Calculated properties

[r2SCAN meta-GGA] NbLaO4 (#14): net magnetic moment μ = 0.00 μ_B/atom
[HSEsol] CuAu-I Ga0.5Al0.5As: net magnetic moment μ = 0.00 μ_B/atom
[HSE06 hybrid DFT] TmCrO4 (I41/amd) (remark: 4f moments left out): net magnetic moment μ = 0.17 μ_B/atom
[r2SCAN meta-GGA] Fe7Co24Ge (Pm-3m): net magnetic moment μ = 1.93 μ_B/atom